First-principles data

At the r²SCAN level, Sr<sub>2</sub>ScSbO<sub>6</sub> (No. 87) shows a d<sub>NN</sub>(Sb–O) of 1.98 angstrom, a d<sub>NN</sub>(Sc–O) of 2.08 angstrom and a d<sub>NN</sub>(Sr–O) of 2.62 angstrom.

At the r²SCAN level, Pd6Au5Sn (Immm) shows a d<sub>NN</sub>(Pd–Sn) of 2.71 angstrom and a d<sub>NN</sub>(Pd–Au) of 2.76 angstrom.

At the r2SCAN+U level, TlCuF3 (I4/mcm) shows a d<sub>NN</sub>(Cu–F) of 1.89 angstrom and a d<sub>NN</sub>(Tl–F) of 2.91 angstrom.

According to r²SCAN, Zr<sub>3</sub>Fe<sub>8</sub>Co (No. 160) has a nearest-neighbour spacing d(Fe–Fe) of 2.44 angstrom, a d<sub>NN</sub>(Zr–Fe) of 2.79 angstrom and a d<sub>NN</sub>(Fe–Co) of 2.82 angstrom.

According to r²SCAN, SrAg<sub>2</sub>BSe<sub>4</sub> (No. 23) has a d<sub>NN</sub>(B–Se) of 2.07 angstrom, a d<sub>NN</sub>(Ag–Se) of 2.58 angstrom and a d<sub>NN</sub>(Sr–Se) of 3.22 angstrom.

At the r2SCAN+rVV10 level, K4OI2 (I4/mmm) shows a d<sub>NN</sub>(K–O) of 2.56 angstrom and a d<sub>NN</sub>(K–I) of 3.55 angstrom.

At the r2SCAN+rVV10 level, La<sub>4</sub>RhPtBr<sub>2</sub> (No. 10) shows a d<sub>NN</sub>(La–Rh) of 2.82 angstrom, a d<sub>NN</sub>(La–Pt) of 2.89 angstrom and a d<sub>NN</sub>(La–Br) of 3.35 angstrom.

According to r²SCAN, strontium hexafluoroarsenate (No. 221) has a d<sub>NN</sub>(As–F) of 1.69 angstrom and a d<sub>NN</sub>(Sr–F) of 2.64 angstrom.

According to r2SCAN+rVV10, SrAu<sub>2</sub>Bi (No. 225) has a d<sub>NN</sub>(Au–Bi) of 3.16 angstrom and a d<sub>NN</sub>(Sr–Au) of 3.16 angstrom.

According to r²SCAN, LaYMg<sub>14</sub> (No. 187) has a nearest-neighbour spacing d(Mg–Mg) of 3.17 angstrom, a d<sub>NN</sub>(Y–Mg) of 3.23 angstrom and a d<sub>NN</sub>(La–Mg) of 3.29 angstrom.

According to r²SCAN, Ca<sub>2</sub>Ni<sub>3</sub>GaGe<sub>4</sub> (No. 115) has a d<sub>NN</sub>(Ni–Ge) of 2.34 angstrom, a d<sub>NN</sub>(Ga–Ge) of 2.52 angstrom and a d<sub>NN</sub>(Ca–Ge) of 3.09 angstrom.

According to r²SCAN, Ba2ScAsO6 (Fm-3m) has a d<sub>NN</sub>(As–O) of 1.87 angstrom, a d<sub>NN</sub>(Sc–O) of 2.13 angstrom and a d<sub>NN</sub>(Ba–O) of 2.83 angstrom.